Simulation summary

trigonal Mo2WS2Se2Te2 [No. 156], P3m1 order with 4% unlike pairs
functional: rVV10
remark: doubtful: a label or description may not fit the structure that was computed
configurational energy relative to the ordered P3m1 structure containing 0% unlike pairs: -1.225 meV/atom